DFT results

Within MS2, a neutral Rb vacancy (12-fold site) in Rb3TaO8 [I-42m] (24-atom cell, from the pure elements) (remark: doubtful: it includes the strain energy of another functional's geometry) is found to have a formation energy of 4.29 eV.
Neutral V_In in Ag6InSn [P4/mmm, No. 123] (32-atom cell, from the pure elements) was studied in r2SCAN (remark: doubtful: it includes the strain energy of another functional's geometry), where its formation energy equals 0.71 eV.
the (11-20) ordered Cd0.5Hg0.5S0.5Se0.5 surface [P3m1, No. 156] (8.4 Å film) was studied in SCAN, where its electron affinity equals 4.35 eV.
Within LDA, the (11-20) ordered In0.4Ga0.4Al0.2P surface [R3m, No. 160] (6.0 Å film) is found to have an electron affinity of 5.03 eV.
Pb4Hf2TiSnO12 [Imm2] was studied in PBE, where its formation energy equals -2.19 eV per atom.
Within HSE06@PBE, a neutral N vacancy (site 1 of 4) in AlB3N4 [Pm] (32-atom cell) is found to have a theoretical widest gap near the Fermi level of 2.180 eV, a theoretical gap between filled and empty levels of 1.106 eV, a net spin moment of the cell of 1 μB and a largest spin moment on one atom of 0.053 μB.
RbAlHf2S5O [Amm2, No. 38] was studied in SevenNet-l3i5+D3(BJ) (machine-learned potential), where its volume equals 22.6 Å³ per atom.
Sc2Ge2Te5 [P-3m1, No. 164] was studied in LDA, where its theoretical widest gap near the Fermi level equals 0.608 eV and its theoretical gap between filled and empty levels equals 0.608 eV.
B_Si in β-Si3N4 (1 in 12) was studied in MACE-MPA-0 (machine-learned potential), where its substitution energy equals 2.25 eV.
A neutral Hf vacancy in Ti3HfCN3 [R3m] (32-atom cell, from the pure elements) was studied in optB86b-vdW (remark: doubtful: it includes the strain energy of another functional's geometry), where its formation energy equals 5.24 eV.
Within PBEsol, RbBSe3 [P21/c] is found to have a theoretical band gap of 1.46 eV.
CaHgAs [P-62m, No. 189] was studied in PBEsol, where its lattice constant a equals 7.618 Å, its lattice constant c equals 4.220 Å, its density equals 7.413 g/cm³, its mean distance to the nearest neighbour equals 2.937 Å and its mean distance from As to its 9 nearest neighbours equals 3.013 Å.
Within HSEsol, the (010) surface of ScCu2InO4 [C2/m] (6.5 Å film) is found to have a theoretical smallest direct gap of 2.118 eV.
the (100) TiMo5 surface [P2/m, No. 10] (10.9 Å film) was studied in PET-OMat-S (machine-learned potential), where its surface energy equals 3.06 J/m².
Within PBE, the (11-20) LaYSb2 surface [R-3m, No. 166] (6.8 Å film) is found to have a density of states within about 0.2 eV of the Fermi level of 0.541 states/eV per atom.
A neutral S-on-Se antisite in NbSSe [P-6m2] (24-atom cell) was studied in PBE+D3(BJ) (remark: doubtful), where its density of states within about 0.4 eV of the Fermi level equals 0.697 states/eV per atom.